DFT results

As₂NbTa(010) surface (#44), 5.2 Å thick / DFT-HSE06 / calculated band gap 0.00 eV
AlNbO4 (Pbcn), (010) surface, 5.6 Å film / DFT-r2SCAN / calculated band gap 4.35 eV
B4SbP3 (P-43m) / DFT-PBE / calculated band gap 0.92 eV
CTa, thin film exposing the (110) face, around 10 angstroms thick, outermost tantalum swapped out for niobium / WC / calculated band gap 0.00 eV